DFT results

## monoclinic HfO2 (P21/c), Sc on Hf's site, charge 0, spin 1/2, about C1 symmetry, nucleus: O with 3 Hf at 2.04 to 2.19 Å, 2.7 Å from the atom with the most spin
DD-PBE0 on HSE06 geometries results
remark: a lower, rearranged state exists; the sign means little, as η is near 1
quadrupole coupling eQVzz/h of ¹⁷O: -1.52 MHz

## α-quartz SiO2 (P3221), Re on Si's site, charge -1, spin 2, about C2 symmetry, nucleus: O with 2 Si at 1.60 to 1.62 Å, 4.04 Å from the atom with the most spin, mean of 2 alike
r2SCAN on HSE06 geometries results
remark: the ground state is unsure
quadrupole coupling eQVzz/h of ¹⁷O: -5.01 MHz
net spin on the atom (in its Voronoi cell): 0.004 electrons

## alpha-Al2O3 (R-3c), Ge on Al's site, charge -2, spin 1/2, about C3 symmetry, nucleus: O with 3 Al at 1.80 to 1.88 Å and 1 Ge at 2.05 Å, 2.05 Å from the atom with the most spin, mean of 3 alike
r2SCAN on HSE06 geometries results
remark: this charge is never the stable one
quadrupole coupling eQVzz/h of ¹⁷O: -2.30 MHz
net spin on the atom (in its Voronoi cell): 0.022 electrons